BaCuSr2(11-20) surface (space group #166) (6.5 Å film) was studied in PBEsol, where its work function equals 2.6 eV.

CoFeGaSi(110) surface (space group #216) (3.9 Å film) was studied in HSE06 (remark: doubtful: the cells may be in different spin or electronic states, so their differences needn't come from the stated change), where its work function equals 4.3 eV.

BaPdSr3(100) surface (space group #107) (12.1 Å film) was studied in HSE06, where its work function equals 2.5 eV.

Within PBEsol, a neutral V_Sb center (next to 2 Se and 4 Te) in a sheet of Sb2SeTe2 (20-atom cell) (remark: doubtful) is found to have a work function of 4.8 eV.

The (10-10) surface of ScZr8 (space group P6/mmm) (22.3 Å film) was studied in r²SCAN+SOC, where its work function equals 4.2 eV.

AsRhSr(001) surface (space group #198) (13.0 Å film) was studied in PBEsol, where its work function equals 3.4 eV.

Within SCAN, the (100) surface of B5P2AsSb2 (space group C2) (3.8 Å film) (remark: doubtful) is found to have a work function of 4.8 eV.

AgAl3Ga2(010) surface (space group #12) (4.3 Å film) was studied in mBEEF, where its work function equals 4.6 eV.

Within r²SCAN+SOC, the (010) surface of VMo4 (space group C2/m) (6.6 Å film) is found to have a work function of 4.7 eV.

MgNi2Ta(110) surface (space group #123) (4.3 Å film) was studied in r²SCAN+rVV10, where its work function equals 4.2 eV.

LiTe2Ti(10-10) surface (space group #164) (10.1 Å film) was studied in LDA, where its work function equals 4.7 eV.

Within r2SCAN, Al3Nb5(101) surface (space group #140) (9.1 Å film) is found to have a work function of 4.1 eV.

CoNi3Pt3(010) surface (space group #44) (9.0 Å film) was studied in r2SCAN, where its work function equals 5.0 eV.

Within r2SCAN, Ge6Ni6Ti(10-11) surface (space group #191) (3.8 Å film) is found to have a work function of 4.7 eV.

Within r2SCAN, Ir3Mo(10-10) surface (space group #194) (9.5 Å film) is found to have a work function of 4.9 eV.

Within BLYP, the (10-10) surface of CrIr2 (space group P-62m) (18.5 Å film) is found to have a work function of 4.4 eV.